First-principles data

| compound | symmetry | system | method | result |
|---|---|---|---|---|
| Cu2La2CaO6 | I4/mmm, #139 | gap: HSE06, wavelength: 589, thickness: 500 | an independent-particle absorption spectrum (r²SCAN, shifted to HSE06's gap) | calculated absorption onset relative to the band gap 0.53 eV; index of refraction at 589 nm 2.44; birefringence Δn at 589 nm 0.489 |
| CrGaMgO4 | P-4m2, #115 | - | r²SCAN+U | E_f -2.5 eV per atom |
| Lu4Ni | P21/c | - | DFT (PBE) | calculated band gap 0.0 eV |
| GaCsTe2 | C2/c, #15 | - | r²SCAN+rVV10 | D_calc 4.79 g cm⁻³; energy above the lowest-energy combination of other phases 30 meV atom⁻¹; cohesive energy of the solid 3.07 eV per atom |